formula & space group & case & functional & remark & result \\
\hline
baddeleyite (zirconia) & - & vacancy–H defect pair ($\mathrm{V_{O}}$–$\mathrm{H_{i}}$), charge -2, spin 1/2, on the O site with 4 Zr at a mean 2.21 Å, about C1 symmetry, nucleus: O with 4 Zr at 2.10 to 2.31 Å and 1 H at 2.27 Å, 4.05 Å from the atom with the most spin & r2SCAN on HSE06 geometries & in a test radical the isotropic part was over 25% off the all-electron value & isotropic hyperfine parameter a for ¹⁷O -4.50 MHz; anisotropic ¹⁷O hyperfine coupling constant b (A∥ = a + 2b) -2.43 MHz \\
a-InGaZnO$_{4}$ (low density, 5.53 g/cc) & - & O atom (neighbours Ga at 1.85 Å (which has 4 O), Ga at 1.90 Å (4 O), In at 2.16 Å (6 O)), defect-free, quenched sample 2 & r2SCAN ΔSCF & not checked against measurements; a learned potential made the glass & XPS chemical shift ΔE$_{b}$ of the O 1s level relative to its mean in the defect-free film 0.45 eV \\
rutile TiO$_{2}$ supercell (8 formula units) with 2 Al and 2 Ta substituting for Ti atoms & - & lowest arrangement found, stress-free, space group Imma, the ideal rutile cell's axes a ≤ b, single domain at 0 K and fixed strain & r2SCAN+rVV10 with PBEsol's Born charges and ε∞ & this method missed its lab check; undoped rutile TiO2 comes out much too soft & smallest principal static dielectric constant ε$_{s}$,min 31.4; middle eigenvalue of the static dielectric tensor 71.5; static relative permittivity ε$_{r}$ (maximum principal value) 89.5 \\
alpha-quartz GeO2 & P3121 & vacancy of O next to a vacancy of O, charge +1, spin 1/2, about C1 symmetry, nucleus: Ge with 2 O at 1.78 Å and 1 Ge at 2.56 Å, with the most spin & DD-PBE0 on HSE06 geometries & this charge is never the stable one & ⁷³Ge quadrupolar coupling constant 32.6 MHz; site spin magnetisation (Voronoi-cell integration) 0.513 electrons \\
cleavage of the Ge–Si bond by aqueous F⁻ in the GeH(GeH$_{3}$)(SiH$_{3}$)-SiH$_{3}$ cluster model of SiGe & - & 3 further explicit waters, etchant at 1 mol/L, direct path with no adduct & ωB97M-V/SMD//B3LYP-D4 & this method missed its lab check; ωB97M-V's barriers for Ge and SiGe are far above those from measured etch rates & Gibbs energy of activation at 25 °C taken as the largest increase from the reactants or any preceding minimum 175.6 kJ mol⁻¹; log₁₀(k$_{TST}$/s⁻¹) per bond (25 °C, [etchant] = 1 M) -18.0; Eyring log(k$_{2}$/M⁻¹ s⁻¹) per bond at 25 °C and infinite dilution -18.0 \\
the reaction CH3NH* → CH3N* + H* on Al-terminated Al3Ta(110) & - & - & harmonic transition-state theory on optB88-vdW//rev-vdW-DF2 & the same calculation in rev-vdW-DF2 missed its lab check on barriers & log10 k$_{fwd}$ (s⁻¹) at 200 °C 0.5; log10 k$_{fwd}$ (s⁻¹) at 300 °C 2.8; log10 k$_{fwd}$ (s⁻¹) at 400 °C 4.5; log10 of the site-normalized backward rate constant in s⁻¹ at unit coverages, 300 °C 4.4 \\
wurtzite AlN, 180° DW, (21-30) wall plane, V_N at the wall & - & an IDB* with a kink every 2½ cells, whose step moves those kinks, at +4% biaxial strain across the polar axis, charge +1, one defect per 83 Å² of wall & r2SCAN on r2SCAN+rVV10 geometries & not checked against measurements; uncorrected for its images' field, which can attract the wall & energy barrier for the domain wall to step through the defect in the easier direction 0.430 eV; E$_{a}$ for the wall step through the defect, harder direction 0.433 eV; E$_{a}$ for domain-wall motion past the defect (overall, easy direction) 0.835 eV; overall activation energy for the domain wall to cross the defect, harder direction 0.859 eV \\
gaseous RuF(CO)4 & - & name: tetracarbonylfluororuthenium & ωB97M-V without VV10//ωB97X-D3(BJ) & - & total dipole moment 2.99 D \\
first transition state in the aqueous cleavage of the Ga-As bond of GaCl2(H2O)-AsH2 (a cluster model of GaAs) by acid hydrolysis with H3O⁺ & - & 3 further explicit waters, etchant at 1 mol/L, hydrolysis; at this point: H transfer & ωB97M-V/SMD//B3LYP-D4 & - & Wiberg bond index of the Ga–As bond to the leaving group 0.83; IAO partial charge of the central Ga 0.83 e; IAO charge q(As) of the leaving atom 0.18 e \\
gas-phase dissociative electron attachment e⁻ + Si(CH2SiMe3)F3 → SiF3⁻ + CH2SiMe3 & - & - & PBE0-D3(BJ)//ωB97X-D3(BJ) & not checked against measurements & thermodynamic threshold energy at 0 K 1.99 eV \\
Si(001) with an overlayer of Al$_{2}$O$_{3}$ & - & O atom (bonded to 1 Si at 1.61 Å and 1 Al at 1.74 Å with an angle of 168°; 3.3 Å from the defect's centre; 1.2 Å into the amorphous Al2O3 from the interface) at a Si dangling bond (backed by three Si) (charge 0; spin moment 1 μB; 0.6 Å into the Si from the interface) in a stack & HSE06 ΔSCF & atoms' shifts narrowly missed their lab check; one small model of the interface; the mean of any spin-split line & XPS binding-energy shift of O 1s from the same atom's defect-free value -0.01 eV \\
Zr$_{5}$AgPb$_{3}$ & P6$_{3}$/mcm & r2SCAN structure & HSE06 & - & Fermi velocity averaged over the Fermi surface 3.30 ×10⁵ m/s \\